GW (G₀W₀@HSE06) predicts that Sc2RbCl7 (space group Cmmm) (-3% biaxial strain in the (001) plane) has a theoretical Eg (direct) of 5.385 eV.